First-principles data

1. interstitial O near the interface of amorphous HfO2 on amorphous SiO2, 5.3 Å into the amorphous HfO2 from interface 1, bonded to 2 O at charge +2, bonded to 3 Hf at charge -2: HSE06 (remark: one site in one model; shallow levels aren't counted; the defect moves or rebonds away from this site) lowest-formation-energy charge state with the Fermi level at the valence band edge of amorphous HfO<sub>2</sub> 2 e, q(E<sub>F</sub> = E<sub>CBM</sub>), a-HfO<sub>2</sub> -2 e
2. V_O with added N near the a-HfO<sub>2</sub>/a-Al<sub>2</sub>O<sub>3</sub> interface, z = 0.1 Å into amorphous Al<sub>2</sub>O<sub>3</sub>, with z = 0 at interface 1: HISS (remark: one site in one model; shallow levels aren't counted; the defect moves or rebonds away from this site; a nearby site is lower; a lower state of another sort isn't counted; includes a wider rearrangement of the stack; a more oxidized form may be more stable; its depth differs with its charge) lowest-formation-energy charge state with the Fermi level at the valence band edge of amorphous HfO<sub>2</sub> 5 e, q(E<sub>F</sub> = E<sub>CBM</sub>), a-HfO<sub>2</sub> -1 e